With ωB97M-V/C-PCM//B3LYP-D4 with no outer waters, we obtain for the aqueous-phase conversion of [Al(H₂O)₆]³⁺ to [Al(C₂H₄NO₂)(H₂O)₄]²⁺ by uptake of C₂H₄NO₂⁻ and loss of 2 H₂O (ligand, in any protonation state: glycinate) (remark: the same calculation in ωB97M-V/SMD missed its lab check) a log stability constant (log₁₀ K) at 25 °C of 27.4.